slab of Pca2_1 Hf₀.₅Zr₀.₅O₂(001) in contact on both sides with the (001) surface of short-circuited molybdenum electrodes, 8 cation planes thick, ordered alloy, bcc Mo strained to fit the film, abrupt single-domain model, polarization counted from cubic fluorite, at the interface that the polarization points toward by r2SCAN+rVV10 (remark: not checked against measurements; the electrode is strained by up to 5.6%) -> interlayer spacing between the last cation layer of the film and the first electrode layer 2.37 angstrom, first-layer buckling of the electrode 0.24 angstrom, areal Bader charge density of the nearer half of the electrode 0.16 e/nm², ⟨q_Bader⟩ of the film's outermost O atoms -1.29 e, maximum height of the film's O atoms above its outermost cation plane 0.65 angstrom
a shorted capacitor of wurtzite AlN (0001) between N-ended TiN(111) electrodes, 8 cation planes thick, rock-salt TiN strained to fit the film, abrupt single-domain model, at the interface that the polarization points away from by r2SCAN+rVV10 (remark: not checked against measurements; an electrode reconstructed) -> interlayer spacing between the last cation layer of the film and the first electrode layer 2.93 angstrom, first-layer buckling of the electrode 0.00 angstrom, areal Bader charge density of the nearer half of the electrode 4.13 e/nm², ⟨q_Bader⟩ of the film's outermost N atoms -2.20 e, maximum height of the film's N atoms above its outermost cation plane 0.57 angstrom
TiC(001)/P4mm-KNbO₃(001)/TiC(001) capacitor under short-circuit boundary conditions, 17 cation planes thick, ending in KO, rock-salt TiC strained to fit the film, abrupt single-domain model, at the interface that the polarization points away from by r2SCAN+rVV10 (remark: not checked against measurements; the electrode is strained by up to 8.1%) -> interlayer spacing between the last cation layer of the film and the first electrode layer 2.62 angstrom, first-layer buckling of the electrode 1.08 angstrom, areal Bader charge density of the nearer half of the electrode 2.16 e/nm², ⟨q_Bader⟩ of the film's outermost O atoms -1.26 e, maximum height of the film's O atoms above its outermost cation plane 0.18 angstrom
short-circuited RhAl(110)/wurtzite GaN(0001)/RhAl(110) capacitor, 8 cation planes thick, CsCl-type RhAl strained to fit the film, abrupt single-domain model, at the interface that the polarization points away from by r2SCAN+rVV10 (remark: not checked against measurements; the electrode is strained by up to 7.4%) -> interlayer spacing between the last cation layer of the film and the first electrode layer 2.75 angstrom, first-layer buckling of the electrode 0.87 angstrom, areal Bader charge density of the nearer half of the electrode 5.76 e/nm², ⟨q_Bader⟩ of the film's outermost N atoms -1.71 e, maximum height of the film's N atoms above its outermost cation plane 0.69 angstrom
a shorted capacitor of wurtzite AlN (0001) between Mo(110) electrodes, 8 cation planes thick, bcc Mo strained to fit the film, abrupt single-domain model, at the interface that the polarization points away from by r2SCAN+rVV10 (remark: not checked against measurements) -> interlayer spacing between the last cation layer of the film and the first electrode layer 2.62 angstrom, first-layer buckling of the electrode 0.03 angstrom, areal Bader charge density of the nearer half of the electrode 4.24 e/nm², ⟨q_Bader⟩ of the film's outermost N atoms -2.17 e, maximum height of the film's N atoms above its outermost cation plane 0.73 angstrom
metal-ferroelectric-metal stack of (001)-oriented P4mm KNbO₃ and Al(001) electrodes at zero bias, 16 cation planes thick, ending in NbO2 below and KO above, fcc Al strained to fit the film, abrupt single-domain model, polarized toward the top interface, at the interface that the polarization points toward by r2SCAN+rVV10 (remark: not checked against measurements; an electrode reconstructed) -> interlayer spacing between the last cation layer of the film and the first electrode layer 2.59 angstrom, first-layer buckling of the electrode 1.06 angstrom, areal Bader charge density of the nearer half of the electrode 3.66 e/nm², ⟨q_Bader⟩ of the film's outermost O atoms -1.49 e, maximum height of the film's O atoms above its outermost cation plane 0.29 angstrom
a shorted capacitor of polar (Pca21) Hf0.5Zr0.5O2 (001) between Ti-ended TiB2(0001) electrodes, 8 cation planes thick, ordered alloy, AlB2-type TiB2 strained to fit the film, abrupt single-domain model, polarization counted from cubic fluorite, at the interface that the polarization points toward by r2SCAN+rVV10 (remark: not checked against measurements; the film reconstructed here) -> interlayer spacing between the last cation layer of the film and the first electrode layer 2.59 angstrom, first-layer buckling of the electrode 0.18 angstrom, areal Bader charge density of the nearer half of the electrode 5.63 e/nm², ⟨q_Bader⟩ of the film's outermost O atoms -1.39 e, maximum height of the film's O atoms above its outermost cation plane 1.51 angstrom
wurtzite-type Al₀.₇₅Sc₀.₂₅N(0001) capacitor with Ta-terminated TaN(111) electrodes at zero bias, film thickness 8 cation layers, ordered zigzag chains of the minor cation, B1-TaN constrained to the film's in-plane lattice, abrupt junctions, one domain, polarization towards the junction considered by r2SCAN+rVV10 (remark: not checked against measurements; an electrode reconstructed) -> interlayer spacing between the last cation layer of the film and the first electrode layer 2.64 angstrom, first-layer buckling of the electrode 0.20 angstrom, areal Bader charge density of the nearer half of the electrode -2.15 e/nm², ⟨q_Bader⟩ of the film's outermost N atoms -2.26 e, maximum height of the film's N atoms above its outermost cation plane -0.47 angstrom
short-circuited WN(0001)/Pca2_1-ZrO₂(111)/WN(0001) heterostructure with each electrode terminated by its N plane, 6 cation planes thick, NiAs-type WN strained to fit the film, abrupt single-domain model, polarization counted from cubic fluorite, at the interface that the polarization points toward by r2SCAN+rVV10 (remark: not checked against measurements; an electrode reconstructed; the film reconstructed here) -> interlayer spacing between the last cation layer of the film and the first electrode layer 2.25 angstrom, first-layer buckling of the electrode 0.14 angstrom, areal Bader charge density of the nearer half of the electrode -3.03 e/nm², ⟨q_Bader⟩ of the film's outermost O atoms -1.07 e, maximum height of the film's O atoms above its outermost cation plane 0.98 angstrom
wurtzite Ga₀.₆₇Sc₀.₃₃N(0001) thin-film capacitor with its top and bottom Al(111) electrodes shorted together, 8 cation planes thick, ordered alloy with zigzag chains of the rarer cation, fcc Al strained to fit the film, single domain, at the interface that the polarization points toward by r2SCAN+rVV10 (remark: not checked against measurements; an electrode reconstructed; an interface reacted) -> interlayer spacing between the last cation layer of the film and the first electrode layer 2.63 angstrom, first-layer buckling of the electrode 0.14 angstrom, areal Bader charge density of the nearer half of the electrode -0.20 e/nm², ⟨q_Bader⟩ of the film's outermost N atoms -1.65 e, maximum height of the film's N atoms above its outermost cation plane -0.59 angstrom
metal-ferroelectric-metal stack of (001)-oriented P4mm BaTiO₃ and Au(001) electrodes at zero bias, 16 cation planes thick, ending in TiO2 below and BaO above, fcc Au strained to fit the film, abrupt single-domain model, polarized toward the top interface, reached by spontaneous reversal from the opposite polarity, at the interface that the polarization points away from by r2SCAN+rVV10 (remark: not checked against measurements) -> interlayer spacing between the last cation layer of the film and the first electrode layer 2.52 angstrom, first-layer buckling of the electrode 0.00 angstrom, areal Bader charge density of the nearer half of the electrode 0.73 e/nm², ⟨q_Bader⟩ of the film's outermost O atoms -1.20 e, maximum height of the film's O atoms above its outermost cation plane 0.14 angstrom
a shorted capacitor of wurtzite Al0.67Sc0.33N (0001) between Mo(110) electrodes, 8 cation planes thick, ordered alloy with zigzag chains of the rarer cation, bcc Mo strained to fit the film, abrupt single-domain model, with 1 N added for each outermost cation at its top interface, polarized toward the top interface, at the interface that the polarization points away from by r2SCAN+rVV10 (remark: not checked against measurements) -> interlayer spacing between the last cation layer of the film and the first electrode layer 2.56 angstrom, first-layer buckling of the electrode 0.28 angstrom, areal Bader charge density of the nearer half of the electrode 3.43 e/nm², ⟨q_Bader⟩ of the film's outermost N atoms -2.01 e, maximum height of the film's N atoms above its outermost cation plane 0.86 angstrom
a shorted capacitor of wurtzite AlN (0001) between Si-ended NiSi2(001) electrodes, 8 cation planes thick, fluorite-type NiSi2 strained to fit the film, abrupt single-domain model, at the interface that the polarization points away from by r2SCAN+rVV10 (remark: not checked against measurements; an electrode reconstructed) -> interlayer spacing between the last cation layer of the film and the first electrode layer 2.46 angstrom, first-layer buckling of the electrode 0.83 angstrom, areal Bader charge density of the nearer half of the electrode 6.36 e/nm², ⟨q_Bader⟩ of the film's outermost N atoms -2.37 e, maximum height of the film's N atoms above its outermost cation plane 0.72 angstrom
TiN(001)/P4mm-BaTiO₃(001)/TiN(001) capacitor under short-circuit boundary conditions, 16 cation planes thick, ending in TiO2 below and BaO above, rock-salt TiN strained to fit the film, abrupt single-domain model, polarized toward the top interface, at the interface that the polarization points away from by r2SCAN+rVV10 (remark: not checked against measurements; the electrode is strained by up to 6.1%) -> interlayer spacing between the last cation layer of the film and the first electrode layer 2.20 angstrom, first-layer buckling of the electrode 0.21 angstrom, areal Bader charge density of the nearer half of the electrode 2.24 e/nm², ⟨q_Bader⟩ of the film's outermost O atoms -1.28 e, maximum height of the film's O atoms above its outermost cation plane 0.15 angstrom
ferroelectric Pca2_1 Hf₀.₅Zr₀.₅O₂(111) film sandwiched between Ru(0001) electrodes under short-circuit conditions, 6 cation planes thick, ordered alloy, hcp Ru strained to fit the film, abrupt single-domain model, polarization counted from cubic fluorite, with Si in place of all the outermost cations at its top interface, polarized toward the top interface, at the interface that the polarization points away from by r2SCAN+rVV10 (remark: not checked against measurements; the film became distorted at an interface) -> interlayer spacing between the last cation layer of the film and the first electrode layer 2.89 angstrom, first-layer buckling of the electrode 0.15 angstrom, areal Bader charge density of the nearer half of the electrode 1.41 e/nm², ⟨q_Bader⟩ of the film's outermost O atoms -1.24 e, maximum height of the film's O atoms above its outermost cation plane 0.98 angstrom
wurtzite-type GaN(0001) capacitor with C-terminated TiC(111) electrodes at zero bias, 8 cation planes thick, rock-salt TiC strained to fit the film, single domain, at the interface that the polarization points toward by r2SCAN+rVV10 (remark: not checked against measurements; an interface reacted; the film reconstructed here) -> interlayer spacing between the last cation layer of the film and the first electrode layer 1.16 angstrom, first-layer buckling of the electrode 0.00 angstrom, areal Bader charge density of the nearer half of the electrode 10.06 e/nm², ⟨q_Bader⟩ of the film's outermost N atoms -1.55 e, maximum height of the film's N atoms above its outermost cation plane 2.44 angstrom
short-circuited IrO₂(100)/Pca2_1-HfO₂(001)/IrO₂(100) heterostructure with each electrode terminated by its O plane, 8 cation planes thick, rutile IrO2 strained to fit the film, abrupt single-domain model, polarization counted from cubic fluorite, at the interface that the polarization points toward by r2SCAN+rVV10 (remark: not checked against measurements; the electrode is strained by up to 5.1%; the film became distorted at an interface; the film reconstructed here) -> interlayer spacing between the last cation layer of the film and the first electrode layer 1.53 angstrom, first-layer buckling of the electrode 0.55 angstrom, areal Bader charge density of the nearer half of the electrode -2.19 e/nm², ⟨q_Bader⟩ of the film's outermost O atoms -1.13 e, maximum height of the film's O atoms above its outermost cation plane 1.28 angstrom
a shorted capacitor of tetragonal (P4mm) KNbO3 (001) between Ag(001) electrodes, 16 cation planes thick, ending in NbO2 below and KO above, fcc Ag strained to fit the film, abrupt single-domain model, polarized toward the top interface, at the interface that the polarization points toward by r2SCAN+rVV10 (remark: not checked against measurements) -> interlayer spacing between the last cation layer of the film and the first electrode layer 2.92 angstrom, first-layer buckling of the electrode 0.30 angstrom, areal Bader charge density of the nearer half of the electrode 0.13 e/nm², ⟨q_Bader⟩ of the film's outermost O atoms -1.15 e, maximum height of the film's O atoms above its outermost cation plane -0.04 angstrom
ferroelectric Pca2_1 ZrO₂(001) film sandwiched between Nb(110) electrodes under short-circuit conditions, 8 cation planes thick, bcc Nb strained to fit the film, abrupt single-domain model, polarization counted from cubic fluorite, at the interface that the polarization points away from by r2SCAN+rVV10 (remark: not checked against measurements) -> interlayer spacing between the last cation layer of the film and the first electrode layer 2.86 angstrom, first-layer buckling of the electrode 0.19 angstrom, areal Bader charge density of the nearer half of the electrode 4.56 e/nm², ⟨q_Bader⟩ of the film's outermost O atoms -1.36 e, maximum height of the film's O atoms above its outermost cation plane 1.60 angstrom
a shorted capacitor of wurtzite Al0.67Sc0.33N (0001) between Pt(111) electrodes, 8 cation planes thick, ordered alloy with zigzag chains of the rarer cation, at -2% biaxial strain, fcc Pt strained to fit the film, abrupt single-domain model, at the interface that the polarization points toward by r2SCAN+rVV10 (remark: not checked against measurements) -> interlayer spacing between the last cation layer of the film and the first electrode layer 2.43 angstrom, first-layer buckling of the electrode 0.13 angstrom, areal Bader charge density of the nearer half of the electrode -5.73 e/nm², ⟨q_Bader⟩ of the film's outermost N atoms -2.19 e, maximum height of the film's N atoms above its outermost cation plane -0.51 angstrom
wurtzite-type Al₀.₆₇Sc₀.₃₃N(0001) capacitor with Nb-terminated NbN(111) electrodes at zero bias, abrupt single-domain model, film of 8 cation layers, zigzag-chain ordering of the minority cation, NaCl-type NbN coherently strained to the film, at the interface where P points from the electrode into the film by r2SCAN+rVV10 (remark: not checked against measurements; the electrode is strained by up to 5.0%) -> interlayer spacing between the last cation layer of the film and the first electrode layer 2.60 angstrom, first-layer buckling of the electrode 0.04 angstrom, areal Bader charge density of the nearer half of the electrode 4.00 e/nm², ⟨q_Bader⟩ of the film's outermost N atoms -2.10 e, maximum height of the film's N atoms above its outermost cation plane 0.54 angstrom
short-circuited ZrN(111)/Pca2_1-HfO₂(001)/ZrN(111) heterostructure with each electrode terminated by its Zr plane, 8 cation planes thick, rock-salt ZrN strained to fit the film, abrupt single-domain model, polarization counted from cubic fluorite, at the interface that the polarization points away from by r2SCAN+rVV10 (remark: not checked against measurements; the electrode is strained by up to 6.9%) -> interlayer spacing between the last cation layer of the film and the first electrode layer 2.88 angstrom, first-layer buckling of the electrode 0.21 angstrom, areal Bader charge density of the nearer half of the electrode 6.24 e/nm², ⟨q_Bader⟩ of the film's outermost O atoms -1.41 e, maximum height of the film's O atoms above its outermost cation plane 1.64 angstrom
wurtzite Al₀.₆₇Sc₀.₃₃N(0001) thin-film capacitor with its top and bottom Ir(110) electrodes shorted together, 8 cation planes thick, ordered alloy with zigzag chains of the rarer cation, fcc Ir strained to fit the film, abrupt single-domain model, at the interface that the polarization points away from by r2SCAN+rVV10 (remark: not checked against measurements) -> interlayer spacing between the last cation layer of the film and the first electrode layer 2.42 angstrom, first-layer buckling of the electrode 0.09 angstrom, areal Bader charge density of the nearer half of the electrode 1.07 e/nm², ⟨q_Bader⟩ of the film's outermost N atoms -1.88 e, maximum height of the film's N atoms above its outermost cation plane 0.64 angstrom
wurtzite Al₀.₆₇Sc₀.₃₃N (0001) film sandwiched between short-circuited NbO₂-terminated SrNbO₃(001) electrodes, 8 cation planes thick, ordered alloy with zigzag chains of the rarer cation, cubic perovskite SrNbO3 strained to fit the film, abrupt single-domain model, polarity named as it started, at the interface that the polarization points toward by r2SCAN+rVV10 (remark: not checked against measurements; the film didn't stay uniform, so its phase and any polarization are only the starting ones) -> interlayer spacing between the last cation layer of the film and the first electrode layer 2.06 angstrom, first-layer buckling of the electrode 0.30 angstrom, areal Bader charge density of the nearer half of the electrode -3.21 e/nm², ⟨q_Bader⟩ of the film's outermost N atoms -2.22 e, maximum height of the film's N atoms above its outermost cation plane -0.15 angstrom
(0001)-oriented wurtzite-type Al₀.₆₇Sc₀.₃₃N between Re(0001) electrodes at zero bias, 8 cation planes thick, ordered alloy with zigzag chains of the rarer cation, hcp Re strained to fit the film, abrupt single-domain model, at the interface that the polarization points toward by r2SCAN+rVV10 (remark: not checked against measurements) -> interlayer spacing between the last cation layer of the film and the first electrode layer 2.48 angstrom, first-layer buckling of the electrode 0.19 angstrom, areal Bader charge density of the nearer half of the electrode -4.24 e/nm², ⟨q_Bader⟩ of the film's outermost N atoms -2.20 e, maximum height of the film's N atoms above its outermost cation plane -0.50 angstrom
(0001)-oriented wurtzite-type Ga₀.₆₇Sc₀.₃₃N between Ti(0001) electrodes at zero bias, 8 cation planes thick, ordered alloy with zigzag chains of the rarer cation, hcp Ti strained to fit the film, single domain, at the interface that the polarization points toward by r2SCAN+rVV10 (remark: not checked against measurements; an electrode reconstructed; an interface reacted; the film reconstructed here) -> interlayer spacing between the last cation layer of the film and the first electrode layer 0.93 angstrom, first-layer buckling of the electrode 2.70 angstrom, areal Bader charge density of the nearer half of the electrode 19.20 e/nm², ⟨q_Bader⟩ of the film's outermost N atoms -1.78 e, maximum height of the film's N atoms above its outermost cation plane 0.59 angstrom
wurtzite Al₀.₆₇Sc₀.₃₃N(0001) thin-film capacitor with its top and bottom Al(111) electrodes shorted together, 8 cation planes thick, ordered alloy with zigzag chains of the rarer cation, fcc Al strained to fit the film, abrupt single-domain model, with 1/3 H added for each outermost cation at its top interface, polarized away from the top interface, at the interface that the polarization points toward by r2SCAN+rVV10 (remark: not checked against measurements; an electrode reconstructed) -> interlayer spacing between the last cation layer of the film and the first electrode layer 2.70 angstrom, first-layer buckling of the electrode 0.07 angstrom, areal Bader charge density of the nearer half of the electrode -2.92 e/nm², ⟨q_Bader⟩ of the film's outermost N atoms -2.24 e, maximum height of the film's N atoms above its outermost cation plane -0.51 angstrom
a shorted capacitor of wurtzite Al0.86Sc0.14N (0001) between Pt(111) electrodes, 8 cation planes thick, ordered alloy with zigzag chains of the rarer cation, fcc Pt strained to fit the film, abrupt single-domain model, at the interface that the polarization points toward by r2SCAN+rVV10 (remark: not checked against measurements) -> interlayer spacing between the last cation layer of the film and the first electrode layer 2.38 angstrom, first-layer buckling of the electrode 0.16 angstrom, areal Bader charge density of the nearer half of the electrode -6.16 e/nm², ⟨q_Bader⟩ of the film's outermost N atoms -2.28 e, maximum height of the film's N atoms above its outermost cation plane -0.48 angstrom
metal-ferroelectric-metal stack of (001)-oriented P4mm BaTiO₃ and Ir(001) electrodes at zero bias, 16 cation planes thick, ending in TiO2 below and BaO above, fcc Ir strained to fit the film, abrupt single-domain model, polarized away from the top interface, at the interface that the polarization points toward by r2SCAN+rVV10 (remark: not checked against measurements) -> interlayer spacing between the last cation layer of the film and the first electrode layer 1.94 angstrom, first-layer buckling of the electrode 0.01 angstrom, areal Bader charge density of the nearer half of the electrode 0.30 e/nm², ⟨q_Bader⟩ of the film's outermost O atoms -1.16 e, maximum height of the film's O atoms above its outermost cation plane -0.11 angstrom
wurtzite Al₀.₇₅Sc₀.₂₅N(0001) thin-film capacitor with its top and bottom Mo(110) electrodes shorted together, 8 cation planes thick, ordered alloy with zigzag chains of the rarer cation, bcc Mo strained to fit the film, abrupt single-domain model, at the interface that the polarization points toward by r2SCAN+rVV10 (remark: not checked against measurements; the electrode is strained by up to 6.3%) -> interlayer spacing between the last cation layer of the film and the first electrode layer 2.63 angstrom, first-layer buckling of the electrode 0.49 angstrom, areal Bader charge density of the nearer half of the electrode -3.56 e/nm², ⟨q_Bader⟩ of the film's outermost N atoms -2.25 e, maximum height of the film's N atoms above its outermost cation plane -0.21 angstrom
a shorted capacitor of tetragonal (P4mm) KNbO3 (001) between Rh(001) electrodes, 17 cation planes thick, ending in NbO2, fcc Rh strained to fit the film, abrupt single-domain model, at the interface that the polarization points away from by r2SCAN+rVV10 (remark: not checked against measurements) -> interlayer spacing between the last cation layer of the film and the first electrode layer 2.10 angstrom, first-layer buckling of the electrode 0.00 angstrom, areal Bader charge density of the nearer half of the electrode 0.27 e/nm², ⟨q_Bader⟩ of the film's outermost O atoms -1.15 e, maximum height of the film's O atoms above its outermost cation plane 0.03 angstrom
ferroelectric Pca2_1 Hf₀.₅Zr₀.₅O₂(001) film sandwiched between W(110) electrodes under short-circuit conditions, 8 cation planes thick, ordered alloy, bcc W strained to fit the film, abrupt single-domain model, polarization counted from cubic fluorite, with Nb in place of all the outermost cations and 1/2 O added for each outermost cation at its top interface, polarized away from the top interface, at the interface that the polarization points toward by r2SCAN+rVV10 (remark: not checked against measurements) -> interlayer spacing between the last cation layer of the film and the first electrode layer 2.55 angstrom, first-layer buckling of the electrode 0.34 angstrom, areal Bader charge density of the nearer half of the electrode -0.03 e/nm², ⟨q_Bader⟩ of the film's outermost O atoms -1.26 e, maximum height of the film's O atoms above its outermost cation plane 0.90 angstrom